| Crystal | System | Theory | Remark | Result |
|---|---|---|---|---|
| TiSi2(001) (C54, bare) vs. HfO2 (amorphous, 6.7 OH/nm²) | initial uptake of tetrakis(dimethylamido)hafnium after the inhibitor butylphosphonic acid (100 Pa; a full layer wherever it stays), precursor at 10 Pa | transition-state theory on r2SCAN+rVV10 (no better than guessing on published processes) | this method missed its lab check on sticking probabilities; first steps on ideal surfaces, not a film's selectivity; one patch of a glass that a learned potential made; the slab has a lower form; this approach missed its lab check on selectivity; uptake on HfO2 is rough; uptake on TiSi2(001) is rough | log10 of the uptake rate on TiSi2(001) over that on HfO2 (150 °C) 1.2; log10 of the uptake rate on TiSi2(001) over that on HfO2 (250 °C) 1.2; log10 of the uptake rate on TiSi2(001) over that on HfO2 (350 °C) 1.1 |
| amorphous-phase InGaZnO4 | O atom (neighbours Ga at 1.84 Å (which has 4 O), Ga at 1.85 Å (4 O), In at 2.21 Å (6 O)), defect-free, quenched sample 8, 1 eV broadening, energy scale calibrated to ZnO's measured peak | r2SCAN with half a core hole | such values missed their lab check; a learned potential made the glass | onset of the O K-edge absorption (where the cross-section reaches 0.25 Mb) 532.58 eV; centroid of the O K-edge absorption (over 528 to 548 eV) 538.78 eV; peak energy of the O K-edge absorption (1st of 3 peaks) 535.4 eV; peak energy of the O K-edge absorption (2nd of 3 peaks) 537.1 eV; peak energy of the O K-edge absorption (3rd of 3 peaks) 545.2 eV |
| TiBr4 + SiH2Cl2 → Ti(SiHCl2)Br3 + HBr (silylation, gas phase) | - | transition-state theory with Eckart tunneling on CCSD(T)//ωB97X-D3(BJ) | not checked against measurements; its basis overbinds saddles with such heavy atoms, so the barrier is probably too low | log10 of the rate constant in cm³ molecule⁻¹ s⁻¹ (100 °C, high-pressure limit) -41.9; log10 of the rate constant in cm³ molecule⁻¹ s⁻¹ (200 °C, high-pressure limit) -36.0; log10 of the rate constant in cm³ molecule⁻¹ s⁻¹ (300 °C, high-pressure limit) -32.1; log10 of the rate constant in cm³ molecule⁻¹ s⁻¹ (400 °C, high-pressure limit) -29.3 |
| added Na atom in a-ZrSiO4 | charge +1, mean over cells | r2SCAN meta-GGA | a learned potential made the glass | Bader charge of Na (at the start of migration) 0.91 e; net spin moment (at the start of migration) 0 μB; distance from Na to its nearest atom (at the start of migration) 2.25 Å; strain energy of the glass (at the start of migration) 0.39 eV |
| gaseous Si(CH2tBu)F3 | name: trifluoro(neopentyl)silane | ωB97X-D3(BJ) | - | Hirshfeld charge on the Si atom 0.57 e; Hirshfeld charge on the neopentyl ligand 0.01 e; Hirshfeld charge on each F atom -0.19 e |
| fourth transition state in the aqueous cleavage of the Ti-N bond of Ti(OH)3-NH2 (a cluster model of the oxidised surface of a nitride of Ti) by H2O2 (keeping its O-O bond) | 3 further explicit waters, etchant at 1 mol/L, a path on which the metal first binds the new group; at this point: Ti-N breaks | ωB97M-V/SMD//B3LYP-D4 | - | Ti-N Wiberg bond order (bond to the leaving group) 0.06; intrinsic atomic orbital charge on the central Ti 1.49 e; intrinsic atomic orbital charge on the leaving N -0.85 e |
| amorphous In-Ga-Zn oxide (In:Ga:Zn = 2:1:3) | Zn atom (bonded to 4 O; 3.35 Å from the defect) at interstitial H (charge -1; as H on metal; nearest metals Zn at 1.6 Å, Zn at 1.7 Å, In at 2.9 Å, In at 3.1 Å and Zn at 3.3 Å) | HSE06 on r2SCAN geometries | such values missed their lab check; a learned potential made the glass; usually not the lowest form at this charge | quadrupole coupling C_Q of ⁶⁷Zn 35.6 MHz |
| 4H-SiC | Ta interstitial | DD-RSH-CAM | a lower state may be missing; spin-orbit coupling matters here, and is left out; less sure for a partly filled d or f shell; this method missed its lab check | transition level above valence band (+1/0) 2.47 eV; transition level below conduction band (+1/0) 0.87 eV; transition level above valence band (0/-1) 2.83 eV; transition level below conduction band (0/-1) 0.51 eV |